Calculated properties

## LaAu4Sn6 (I-42m, No. 121)
r2SCAN meta-GGA results
reflectance at 450 nm: 65 %
reflectance at 550 nm: 65 %
reflectance at 633 nm: 66 %
reflectance at 650 nm: 66 %